First-principles data

We ran r2SCAN on Hf5NbPd2 (I4/mmm) and found that its ρ is 12.82 g cm⁻³, its ⟨dNN⟩ is 2.898 Å, its lattice constant a is 4.616 Å, its c lattice constant is 14.56 Å, its average distance from Nb to its 14 nearest neighbors is 3.173 Å and its average distance from Hf to its 14 nearest neighbors is 3.140 Å.
We ran PBEsol on Y3Si (Pm-3m) and found that its ρ is 5.082 g cm⁻³, its ⟨dNN⟩ is 3.241 Å, its lattice constant a is 4.584 Å and its average Si-site bond length (12 nearest neighbors) is 3.241 Å.
We ran PBEsol on VMoSi2C4 (P3m1) and found that its ρ is 4.727 g cm⁻³, its ⟨dNN⟩ is 1.900 Å, its lattice constant a is 3.093 Å, its c lattice constant is 10.65 Å and its average V-site bond length (4 nearest neighbors) is 1.922 Å.
We ran r2SCAN on Pt2IrCu3 (P4/mmm) and found that its ρ is 16.06 g cm⁻³, its ⟨dNN⟩ is 2.631 Å, its lattice constant a is 2.716 Å, its c lattice constant is 10.83 Å and its average Ir-site bond length (12 nearest neighbors) is 2.652 Å.
When Li2BaSrAs2 (P-3m1) is calculated with r2SCAN, the ρ is 4.232 g cm⁻³, the ⟨dNN⟩ is 2.873 Å, the lattice constant a is 4.558 Å, the c lattice constant is 8.477 Å and the average As-site bond length (3 nearest neighbors) is 2.633 Å.
We ran r2SCAN on ScNbSn (P4/nmm) and found that its ρ is 6.559 g cm⁻³, its ⟨dNN⟩ is 2.927 Å, its lattice constant a is 4.099 Å, its c lattice constant is 7.733 Å and its average Sn-site bond length (9 nearest neighbors) is 2.947 Å.
We ran HSE06 on Ga5P4Sb (Cm) and found that its ρ is 4.509 g cm⁻³, its ⟨dNN⟩ is 2.390 Å, its lattice constant a is 13.11 Å, its cell length b is 3.955 Å, its c lattice constant is 9.694 Å and its conventional unit-cell parameter β is 119.5 deg.
We ran r2SCAN on ZrOSe (P4/nmm) and found that its ρ is 6.861 g cm⁻³, its ⟨dNN⟩ is 2.432 Å, its lattice constant a is 3.673 Å, its c lattice constant is 6.681 Å and its average Se-site bond length (13 nearest neighbors) is 3.025 Å.